Computed values

compound	symmetry	system	theory	volume per atom [Å³ per atom]
SnSSe	#156	P3m1 chemical order, 20% hetero-pairs	PET-OMat-S+D3(BJ) (machine-learned potential)	24